Simulation summary

## Hf2ZrTiN4 [P4/mmm], C substituting for N (next to 4 Hf and 2 Zr), 1 in 16
DFT (PBEsol) results
energy of substitution: 1.7 eV

## Ti5C3Si2 MAX phase, Ti-site Ta (site 1 of 3), substitution level 1/20
DFT-LDA results
remark: doubtful: it includes the strain energy of another functional's geometry
energy of substitution: 0.1 eV